DFT results

r²SCAN run on substitutional O on the C site at the Mo(110)/4H-SiC(0001) interface, 1.22×10¹⁴ per cm² (remark: an idealized interface; this method failed its lab check on Si and Ge) finished: change in n-type Schottky barrier height (doped − undoped) = -0.12 eV